Computed values

Task: estimate the HISS result for YSbS3 in P21/m.
Answer: calculated smallest direct gap 1.778 eV and mh* (harmonic average over directions) 0.631 m_0

Q: What does DFT (LDA) give for a neutral S vacancy (V(S)) (next to 2 O) in K2S2O5 in P21/m (36-atom cell, from the pure elements) (remark: doubtful: it includes the strain energy of another functional's geometry)?
A: The energy of formation is 3.50 eV.

Q: What does BEEF-vdW give for MnPd5Ni6 in Pmm2?
A: The net magnetic moment μ is 0.75 μ_B/atom.

Task: estimate the DFT-r2SCAN result for Sn substituting for V in B2 VRu in Pm-3m (1 in 16).
Answer: DOS within ~0.4 eV of EF 1.426 states/eV per atom

Q: What does rMGGAC give for a neutral As vacancy in Nb6FeAs2 in P31m (27-atom cell)?
A: The DOS within ~0.4 eV of EF is 0.663 states/eV per atom.

Task: estimate the TPSS result for a substitutional P impurity at the O site (P(O)) in wurtzite beryllium monoxide (6.25% P).
Answer: total magnetic moment per cell 1 Bohr magnetons and largest atomic spin magnetic moment 0.338 Bohr magnetons

Task: estimate the DFT-r2SCAN result for Y8CoAg2 in C2/m.
Answer: E_form -0.13 eV per atom

Q: What does DFT-HSE06 give for La3AgAl3Ge2(10-10) in P-62m (12.6 Å film)?
A: The calculated band gap is 0.00 eV.

Q: What does DFT-PBEsol give for a slab model of the (11-20) surface of CuFeSb (about 8 Å thick, with Pd for the outermost Cu)?
A: The mean NN distance is 2.479 Å, the thickness between the outermost atoms is 6.476 Å and the distance from a substituted site to the nearest host atom in the film is 2.570 Å.

Task: estimate the MACE-MPA-0 (machine-learned potential) result for Zr3PdPtNiAl3 in P-6.
Answer: V/N 17.3 A^3/atom

Q: What does DFT-r2SCAN give for Ti2Au(001) in I4/mmm (5.6 Å film)?
A: The workfunction is 4.05 eV.

Task: estimate the PBEsol+DMFT result for a substitutional Re impurity at the Mn site (Re(Mn)) in MnPd3Al4 in P4/mmm (1 in 4).
Answer: largest persistent d-electron local moment in the paramagnet 2.319 Bohr magnetons and largest instantaneous d-shell magnetic moment 2.766 Bohr magnetons